Calculated properties

With PET-OMat-S (machine-learned potential), we obtain for PtRu2W [Amm2, orthorhombic] (-3% equibiaxial strain in (001)) an E_strain of 41.17 meV/atom and a half-trace of the in-plane stress tensor (compression negative) of -15.53 GPa.
With r2SCAN+D3(BJ), we obtain for Pt2TiS5Se [Cm, monoclinic] ([100] axis strained by +1.5%, remaining dimensions unchanged) an E_strain of 0.416 meV/atom and a uniaxial stress (tension positive) of 0.619 GPa.